Computed values

r²SCAN+rVV10 on rev-vdW-DF2 geometries predicts that an ordered monolayer of the thiol C12H10S (R-SH → RS* + ½ H2, R = biphenyl-4-yl) on (0001) face of bare ruthenium (3.97 molecules per nm², 2 per cell) (remark: this kind of calculation missed its lab check; such changes were mostly too negative) has a change in work function on coating of -1.85 eV.

r²SCAN+rVV10 on rev-vdW-DF2 geometries gives an ordered monolayer of the phosphonic acid C6H7O3P (R-PO(OH)2 → RPO3* + H2, R = phenyl) on (0001) face of bare cobalt (4.76 molecules per nm², 2 per cell) (remark: this kind of calculation missed its lab check; such changes were mostly too negative) a change in work function on coating of -1.99 eV.

rev-vdW-DF2 gives an ordered monolayer of the thiol C12H26S (R-SH → RS* + H*, R = dodecyl, H* on a surface anion) on clean (0001) facet of α-phase Al2O3 (3.41 molecules per nm², 2 per cell) (remark: this kind of calculation missed its lab check; such changes were mostly too negative) a change in work function on coating (the step in the vacuum level, with no band bending) of 0.99 eV.

optB88-vdW on rev-vdW-DF2 geometries gives an ordered monolayer of the silanetriol C8H20O3Si (O-H* + R-Si(OH)3 → O-Si(OH)2R* + H2O, R = octyl) on hydroxylated α-quartz SiO2(0001) (9.7 geminal silanols/nm²) (4.87 molecules per nm², 1 per cell) (remark: this kind of calculation missed its lab check; such changes were mostly too negative; the silanes aren't cross-linked) a change in work function on coating (the step in the vacuum level, with no band bending) of -0.97 eV.

optB88-vdW on rev-vdW-DF2 geometries gives an ordered monolayer of the thiol C2H6S (R-SH → RS* + ½ H2, R = ethyl) on (100) face of bare copper (5.26 molecules per nm², 2 per cell) (remark: this kind of calculation missed its lab check; without the metal adatoms that real thiolates bind; such changes were mostly too negative; noisy by about 0.05 eV) a change in work function on coating of -1.87 eV.

optB88-vdW on rev-vdW-DF2 geometries gives an ordered monolayer of the alcohol C4H10O (R-OH → RO* + H*, R = butyl, H* on a surface anion) on bare monoclinic HfO2(001) (2.53 molecules per nm², 2 per cell) (remark: this kind of calculation missed its lab check; such changes were mostly too negative) a change in work function on coating (the step in the vacuum level, with no band bending) of -1.16 eV.

optB88-vdW on rev-vdW-DF2 geometries predicts that an ordered monolayer of the silanetriol C6H8O3Si (O-H* + R-Si(OH)3 → O-Si(OH)2R* + H2O, R = phenyl) on OH/NH-terminated β-Si3N4(0001) (6.0 and 6.0 nm⁻², respectively) (2 molecules per nm², 1 per cell) (remark: this kind of calculation missed its lab check; such changes were mostly too negative; the silanes aren't cross-linked) has a change in work function on coating (the step in the vacuum level, with no band bending) of -2.02 eV.

optB88-vdW on rev-vdW-DF2 geometries predicts that an ordered monolayer of the carboxylic acid C13H26O2 (R-COOH → RCOO* + H*, R = dodecyl, H* on a surface anion) on bare anatase TiO2(101) (3.45 molecules per nm², 2 per cell) (remark: this kind of calculation missed its lab check; such changes were mostly too negative) has a change in work function on coating (the step in the vacuum level, with no band bending) of -1.14 eV.

BEEF-vdW on rev-vdW-DF2 geometries predicts that an ordered monolayer of the phosphonic acid C18H39O3P (R-PO(OH)2 → RPO3* + H2, R = octadecyl) on bare TiN(100) (4.48 molecules per nm², 2 per cell) (remark: this kind of calculation missed its lab check; such changes were mostly too negative; includes a rearrangement of the surface) has a change in work function on coating of 0.77 eV.

BEEF-vdW on rev-vdW-DF2 geometries predicts that an ordered monolayer of the phosphonic acid C18H39O3P (R-PO(OH)2 → RPO3H* + ½ H2, R = octadecyl) on (110) face of bare molybdenum (3.58 molecules per nm², 1 per cell) (remark: this kind of calculation missed its lab check; such changes were mostly too negative) has a change in work function on coating of -1.73 eV.

r²SCAN+rVV10 on rev-vdW-DF2 geometries predicts that an ordered monolayer of the thiol C18H38S (R-SH → RS* + H*, R = octadecyl, H* on a surface anion) on bare monoclinic WO3(001) (3.69 molecules per nm², 2 per cell) (remark: this kind of calculation missed its lab check; such changes were mostly too negative; protons moved, so the layer isn't quite the equation's product) has a change in work function on coating (the step in the vacuum level, with no band bending) of -1.86 eV.

r²SCAN+rVV10 on rev-vdW-DF2 geometries predicts that an ordered monolayer of the alkene C13H26 (Si-H* + R-CH=CH2 → Si-CH2CH2R*, R = undecyl) on Si(111):H (1 H per topmost Si) (3.91 molecules per nm², 2 per cell) (remark: this kind of calculation missed its lab check; such changes were mostly too negative) has a change in work function on coating (the step in the vacuum level, with no band bending) of -0.65 eV.